NbBa2LiO6 [Fm-3m, no. 225] / DFT-r2SCAN (remark: doubtful: a missing or small moment may come from starting with too little spin, or none) / electron-phonon coupling constant λ 0.907 / electronic MFP λe (T = 300 K) 0.743 nm
Bi2O2Se (bismuth oxyselenide) [I4/mmm, no. 139], (110) biaxial strain, ε = +3% / PBEsol+D3 / ΔE vs. the undeformed cell 16.09 meV per atom / direction-averaged in-plane stress σip (positive for tension) 4.371 GPa
Al5GaPAs5 [P3m1, no. 156], (0001) biaxial strain, ε = +1.2% / DFT-PBEsol / volume 23 A^3/atom
V6Ge2P [P-62m, no. 189] / optB86b-vdW / calculated band gap 0.0 eV
SnAu4La [P6/mmm, no. 191] / PET-OMat-S (machine-learned potential) / lowest q = 0 optical phonon frequency ν_opt (minus sign if imaginary) 28.36 cm^-1
MoSi5C6 [P3m1, no. 156] / PBEsol+DMFT / largest long-lived d-shell local moment in the paramagnetic state 0.157 μ_B / largest unscreened (instantaneous) d-shell local moment 1.751 μ_B / mass enhancement factor 1.127
TiScP [P4/nmm, no. 129] / DFT-r2SCAN / density of states N(E) averaged over approximately EF ± 0.2 eV 0.857 states/eV per atom / free-carrier plasma energy averaged over all directions 3.303 eV / ωp (basal plane) 3.741 eV / intraband plasma frequency ωp (E ∥ c) 2.175 eV / direction-averaged ρλ 12.84 10⁻¹⁶ Ω m² / in-plane ρλ product 10.15 10⁻¹⁶ Ω m²
Zr2Au3 [P4/nmm] / DFT-r2SCAN / lowest q = 0 optical phonon frequency ν_opt (minus sign if imaginary) 41.92 cm^-1
BaZn2GeSi [I4mm] / DFT-r2SCAN (remark: without LO-TO splitting) / highest Γ-point phonon frequency 309 cm^-1
CuBrCl [P21/m], on the lattice of AgBrCl / DFT (LDA) (remark: doubtful: it relaxed to a cell whose proportions differ from the given one's by over 8%) / net magnetic moment μ 0.0 μ_B/atom
Pb2Pt [Fm-3m, no. 225] / rMS-RPBEl / volume 26 A^3/atom
Sc2SnTe4 [R-3m, no. 166] / r²SCAN+SOC / calculated band gap 0.4 eV
ordered Mg0.4Cd0.2Zn0.4S [I-4m2, no. 119], (001) biaxial strain, ε = -1.5% / DFT-PBEsol / calculated band gap 2.2 eV
Na3BrF2 [P-3m1, no. 164] / B1WC / calculated band gap 3.9 eV
Rb2GeSeTe [P2_1/m, no. 11] / DFT-r2SCAN / calculated band gap 1.0 eV
Sn2SiS2Se4 [P3m1, no. 156], at p = 3 GPa / HSE06+D3 / volume 22 A^3/atom